According to r²SCAN+D3(BJ), Bi substituting for Te in PtTe2 (space group P-3m1) (1 in 18) has a substitution energy of 0.00 eV.
At the r²SCAN+rVV10 level, aluminum-site cadmium (CdAl) in lanthanum yttrium aluminum oxide (LaYAl2O6) (space group #155) (substituted fraction x = 1/8) shows a substitution energy of 8.61 eV.
At the DFT-r2SCAN level, cobalt-site iron (FeCo) in CoB (cobalt monoboride) (space group #62) (substituted fraction x = 1/16) (remark: doubtful: it includes the strain energy of another functional's geometry) shows a substitution energy of 0.53 eV.
At the DFT-PBE level, tungsten-site antimony (SbW) in WMoSe2Te2 (space group #156) (substituted fraction x = 1/4) (remark: doubtful: it includes the strain energy of another functional's geometry) shows a substitution energy of 3.43 eV.
At the MACE-MPA-0 (machine-learned potential) level, vanadium-site tantalum (Ta_{V}) in Cu3Au-type VPt3 (substituted fraction x = 1/8) shows a substitution energy of -0.71 eV.
According to DFT (LDA), gallium-site tin (SnGa) in GaP (gallium monophosphide) (space group #156) (doped at 1 in 18, biaxially strained by +0.75% in the (0001) plane) (remark: doubtful: it includes the strain energy of another functional's geometry) has a substitution energy of 1.33 eV.
According to DFT-PBEsol, magnesium-site aluminum (AlMg) in MgGa3 intermetallic (space group #194) (substituted fraction x = 1/6) (remark: doubtful) has a substitution energy of 0.61 eV.
According to PET-OMAD-S (machine-learned potential), Ga substituting for In in In (space group Fm-3m) (1 in 27) has a substitution energy of 0.18 eV.
According to DFT-PBE, Sb substituting for Ge (next to 1 Si and 3 Sn) in SnSi2Ge3 (space group P3m1) (1 in 12) has a substitution energy of 0.75 eV.
According to PET-OMat-S (machine-learned potential), gallium-site zinc (ZnGa) in GaBP2 (space group #156) (substituted fraction x = 1/9) has a substitution energy of 0.38 eV.
At the DFT (LDA) level, germanium-site nitrogen (NGe) in GeSi7 (space group #6) (substituted fraction x = 1/4) shows a substitution energy of 0.28 eV.
According to DFT-r2SCAN, Sn substituting for As in KNa2AsO4 (space group I-42m) (1 in 4) has a substitution energy of 3.71 eV.
According to DFT-PBEsol, tellurium-site sulfur (STe) (3-fold site) in gold silver telluride (AuAgTe4) (space group #13) (substituted fraction x = 1/16) has a substitution energy of 0.17 eV.
According to DFT-PBEsol, cobalt-site gold (AuCo) in fluorite-type cobalt disilicide (substituted fraction x = 1/8) has a substitution energy of 1.92 eV.
According to DFT-PBEsol, vanadium-site titanium (Ti_{V}) in YVO4 (yttrium vanadate) (space group #141) (substituted fraction x = 1/6) (remark: doubtful) has a substitution energy of 1.24 eV.
According to DFT-PBE, Cu substituting for Zn (site 3 of 3) in CdZnSSe (space group P3m1) (1 in 9) (remark: doubtful: it includes the strain energy of another functional's geometry) has a substitution energy of 1.80 eV.